| Crystal | Symmetry | Case | Theory | Result |
|---|---|---|---|---|
| AlGaP2 | No. 8 | +2.4% [010] uniaxial strain, lateral dimensions fixed | mBJ | hole conductivity effective mass (directional harmonic mean) 0.438 m_e |
| Fe2Co3Ni | P3m1 | - | PBE | electronic DOS in a window of about ±0.2 eV centered on the Fermi energy 1.127 states/eV per atom; spin polarization near the Fermi level -66.57 %; largest single-site spin moment (m_max) 2.535 μ_B |